{"compound": "Ti2CoRhCu2", "space_group": "Amm2, #38", "system": "superlattice with 1/1 periodicity", "method": "DFT (PBEsol)", "calculated band gap [eV]": 0.00}
{"compound": "SiGeSe2S2", "space_group": "P1, #1", "system": "superlattice with 1/1 periodicity", "method": "rVV10", "calculated band gap [eV]": 1.35}
{"compound": "Ti6MoFe", "space_group": "Pm-3, #200", "method": "DFT (r2SCAN)", "calculated band gap [eV]": 0.00}
{"compound": "L12 TiZn3", "method": "r2SCAN+rVV10", "calculated band gap [eV]": 0.00}